DFT results

clean AlSb(110) surface, neutral Be atom on Al's site, in-plane supercell area 1.61 nm² by RPBE//r2SCAN+rVV10 (remark: r2SCAN+rVV10 missed its lab check; may include the trapping of the dopant's carrier) → segregation energy, 6th atomic layer → first (top) atomic layer (negative = favourable) 0.08 eV, E_seg(6→2), negative = favourable 0.24 eV, 6th-to-3rd-layer segregation energy, negative when segregation is favoured 0.02 eV, energy change on moving the atom from the sixth to the fourth layer 0.00 eV